First-principles data

HfNb4Sb4 (hafnium niobium antimonide) (I4/m, no. 87) by r2SCAN meta-GGA → reflectance at 450 nm 46 %, reflectance at 550 nm 47 %, reflectance at 633 nm 51 %, reflectance at 650 nm 51 %